DFT-r2SCAN run on amorphous-phase InGaZnO4, In atom (with a share of the trapped electrons; neighbours O at 2.16, 2.18, 2.43 and 2.59 Å; nearest metal Ga at 2.75 Å; 1.73 Å from the defect) at an O vacancy with one H 4.0 Å away (charge -1; as H on metal; the missing O was bonded to 1 In, 1 Ga and 1 Zn; the metals nearest to the vacant site are Ga at 1.4 Å, In at 1.7 Å, Zn at 2.2 Å, Zn at 3.3 Å and In at 3.5 Å) (remark: such values missed their lab check, which had only other elements; a learned potential made the glass; metals trap two of the electrons, and in HSE06 such forms are almost never as stable as charge +1) finished: ¹¹⁵In nuclear quadrupole coupling constant (C_Q) = -334 MHz, EFG tensor asymmetry = 0.72
HSE06 on r²SCAN geometries run on amorphous multicomponent oxide with In, Ga and Zn cations in a mole ratio of 3:2:1, In atom (bonded to 6 O; 2.77 Å from the defect) at an O vacancy with one H 2.0 Å away (charge -1; as H on metal; the missing O was bonded to 3 In and 1 Ga; the metals nearest to the vacant site are Ga at 1.8 Å, In at 1.8 Å, In at 2.2 Å, In at 2.4 Å and Ga at 3.8 Å) (remark: such values missed their lab check, which had only other elements; a learned potential made the glass; it may ionize in a larger cell; metals trap two of the electrons, and in HSE06 such forms are almost never as stable as charge +1) finished: ¹¹⁵In nuclear quadrupole coupling constant (C_Q) = 162 MHz